Computed values

## Ag4S3O3 (P1)
DFT-HSE06 results
theoretical Eg^dir: 0.945 eV